Simulation summary

Q: What does r2SCAN give for NaSmGeO4 (Pnma)?
A: The hole mass (along b) is 1.4 m_e and the hole mass (along c) is 4.4 m_e.

Task: estimate the r2SCAN result for RbLu(NH2)4 (C2/c).
Answer: hole mass (at 13° from c) 2.7 m_e, hole mass (at 13° from the normal to the bc plane) 7.3 m_e and hole mass (along b) 7.4 m_e